At the r2SCAN-D4/SMD//B3LYP-D4 level, the aqueous cleavage of the Si-N bond of Si(NHSiH3)2F-NHSiH3 (a cluster model of silicon nitride) by HCl (3 further explicit waters, etchant at 1 mol/L, its parts already together, associative path) (remark: this method missed its lab check) shows a Gibbs energy of the reactant complex relative to the separated reactants (25 °C) of 23.7 kJ/mol, a Gibbs energy of the first transition state relative to the separated reactants (Si-Cl forms, 25 °C) of 41.7 kJ/mol, a Gibbs energy of the intermediate relative to the separated reactants (adduct, 25 °C) of 32.5 kJ/mol, a Gibbs energy of the second transition state relative to the separated reactants (Si-N breaks, 25 °C) of 58.4 kJ/mol and a Gibbs energy of the product complex relative to the separated reactants (25 °C) of 6.9 kJ/mol.

At the r2SCAN-D4/SMD//B3LYP-D4 level, Si–O bond cleavage in SiF₃-OSi(OH)₃ (SiO₂ cluster model) by two HF molecules in aqueous solution (extra explicit H2O: 3, etchant: 1 mol/L, preassociated, mechanism: associative) (remark: this method missed its lab check) shows a Gibbs energy of the reactant complex relative to the separated reactants (25 °C) of 13.6 kJ/mol, a Gibbs energy of the first transition state relative to the separated reactants (Si-F forms and H transfer, 25 °C) of 24.4 kJ/mol, a Gibbs energy of the first intermediate relative to the separated reactants (adduct, 25 °C) of -6.7 kJ/mol, a Gibbs energy of the second transition state relative to the separated reactants (Si-F forms and H transfer, 25 °C) of 27.3 kJ/mol, a Gibbs energy of the second intermediate relative to the separated reactants (adduct, 25 °C) of -3.4 kJ/mol and a Gibbs energy of the third transition state relative to the separated reactants (H transfer, 25 °C) of 0.7 kJ/mol.

According to ωB97M-V/C-PCM//B3LYP-D4, the aqueous oxidation of the Ge-Si bond of Ge(GeH3)(SiH3)(OH)-SiH3 (a cluster model of SiGe) by peracetic acid (3 further explicit waters, etchant at 1 mol/L, multistep oxidation) (remark: this method missed its lab check) has a Gibbs energy of the reactant complex relative to the separated reactants (25 °C) of 23.0 kJ/mol, a Gibbs energy of the first transition state relative to the separated reactants (Si-O forms, 25 °C) of 101.6 kJ/mol, a Gibbs energy of the first intermediate relative to the separated reactants (with the bond whole, 25 °C) of 81.8 kJ/mol, a Gibbs energy of the second intermediate relative to the separated reactants (with the bond whole, 25 °C) of 59.3 kJ/mol, a Gibbs energy of the third transition state relative to the separated reactants (Ge-O forms, Ge-Si breaks and O-O breaks, 25 °C) of 73.2 kJ/mol and a Gibbs energy of the product complex relative to the separated reactants (25 °C) of -428.1 kJ/mol.

At the ωB97M-V/SMD//B3LYP-D4 level, the aqueous cleavage of the Si-N bond of Si(OH)3-NHSi(CH3)3 (a cluster model of SiCN) by water (3 further explicit waters, in pure water, associative path) (remark: this method missed its lab check) shows a Gibbs energy of the reactant complex relative to the separated reactants (25 °C) of 11.8 kJ/mol, a Gibbs energy of the first transition state relative to the separated reactants (Si-O forms and 2 H transfers, 25 °C) of 82.2 kJ/mol, a Gibbs energy of the intermediate relative to the separated reactants (adduct, 25 °C) of 17.7 kJ/mol, a Gibbs energy of the second transition state relative to the separated reactants (Si-N breaks, 25 °C) of 22.5 kJ/mol and a Gibbs energy of the product complex relative to the separated reactants (25 °C) of -20.6 kJ/mol.